| Compound | Symmetry | Theory | ΔHf [eV/atom] |
|---|---|---|---|
| Ga2AuCa | Cmcm, orthorhombic | r²SCAN | -0.6 |
| TaEu2N3 | Cmc21, orthorhombic | r²SCAN | -1.4 |
| Ba2MgCl6 | P21/c | r²SCAN+rVV10 | -2.8 |
| GaAg15Mg4 | P4/mmm, tetragonal | r²SCAN | -0.1 |
| TlCs4SbCl12 | I41/amd, tetragonal | r²SCAN+rVV10 | -1.7 |
| RhAgLi2Br6 | R3, rhombohedral | r²SCAN | -1.0 |
| Mo4ZnGeC2 | P-6m2 | r²SCAN | 0.0 |
| ScMg3S4 | I4/mmm, tetragonal | r²SCAN | -1.7 |
| ThCo3 | R-3m | r²SCAN | 0.0 |
| C4H18B12 | C2/c, monoclinic | r²SCAN+rVV10 | -0.1 |
| AlW4V5 | P4/mmm, tetragonal | r²SCAN | -0.1 |
| ScMn2Si2 | Pbcm | r²SCAN | -0.5 |
| RuEuB | P4/nmm, tetragonal | r²SCAN+rVV10 | -0.4 |
| BiSnRh | F-43m, cubic | r²SCAN | -0.2 |
| In4Zn3AuBa2 | P-4m2, tetragonal | r²SCAN | -0.4 |
| V2Hf | I4122, tetragonal | r²SCAN | 0.0 |